When a Cl atom (bonded to Sn; 1.4 Å above the adsorbate-free surface's top heavy atom; one of 3 alike) of intact adsorbed SnCl4 on low-cristobalite SiO2 (101) facet terminated by single silanols at 4.9/nm² (at a coverage of 0.61/nm²) is calculated with HSE06 ΔSCF on r2SCAN+rVV10 geometries (remark: its lab check passed, but had no case like this), the chlorine 2p3/2 ionisation energy referred to the adsorbate-free surface's vacuum level after calibration against a single measured line is 205.23 eV.
When W(CO)6 on F-terminated monoclinic HfO2(-111), 18.3 F per nm² (intact molecule, surface coverage 0.76 nm^-2) is calculated with HSE06-D3//r2SCAN+rVV10 (remark: not checked against measurements; the surface is metastable, as it has a lower form; a bond of the surface opens), the adsorption energy (negative if bound) is -0.83 eV.
When an O atom (bonded to 2 In and 2 Zn; 3.79 Å from the defect) at interstitial H (charge -1; as a hydroxyl; nearest metals Zn at 2.4 Å, Ga at 2.4 Å, Ga at 2.8 Å, Ga at 3.4 Å and Ga at 3.6 Å) in amorphous InGaZnO4 cooled from the melt at 270 K/ps is calculated with r²SCAN (remark: not checked against measurements; a learned potential made the glass; metals trap two of the electrons, and in HSE06 such forms are almost never as stable as charge +1; includes a lasting rearrangement of the glass; without the cell's charged background, about 0.2 eV higher per unit of positive charge; with the core hole its sign may differ), the initial-state oxygen 1s core-electron binding energy minus its mean value in the film without defects is -0.01 eV and the defect-induced initial-state shift in the O 1s binding energy of the same atom is 0.20 eV.
We ran rev-vdW-DF2//r2SCAN+rVV10 on the etch step (*Si)2(*SiF)Si• + CH2F2(g) → (*Si)2(*SiF)SiF + CH2F(g) (the dangling bond taking F from CH2F2) on (2×1)-reconstructed Si(100) surface with each dimer atom capped by a single F (A_cell = 1.18 nm²) (remark: r2SCAN+rVV10 missed its lab check on barriers; semilocal DFT tends to lower or remove radicals' barriers) and found that its intrinsic activation barrier (referenced to the adsorbed reactants) is 0.70 eV, its TS energy relative to isolated reactants is 0.31 eV, its transition-state energy relative to the adsorbed products is 1.02 eV and its max(E_later − E_earlier) over all pairs of states on the reaction pathway, desorption included is 0.70 eV.
We ran harmonic transition-state theory on rev-vdW-DF2 on the surface reaction CH3NH2_ads → CH3NH_ads + H_ads on single-crystal Mo(111) (remark: this method missed its lab check on barriers) and found that its log10 of the rate constant of the forward reaction in s⁻¹ at 200 °C is 6.1, its log10 of the rate constant of the forward reaction in s⁻¹ at 300 °C is 7.1, its log10 of the rate constant of the forward reaction in s⁻¹ at 400 °C is 7.9, its log₁₀(k_−1/s⁻¹), reverse step, per site with θ = 1 for each reacting adsorbate, T = 300 °C is 0.5 and its log₁₀ of the surface reaction probability per collision from the gas phase at 300 °C is 0.0.
When the adsorbed product of the step NMe2* → MeN=CH2* + H* (earlier: NMe2 is adsorbed alone) on clean Ru(0001) (at a coverage of 0.99/nm²) is calculated with r2SCAN on r2SCAN+rVV10 geometries (remark: the product may have lower forms), the work function with the adsorbate present is 4.47 eV.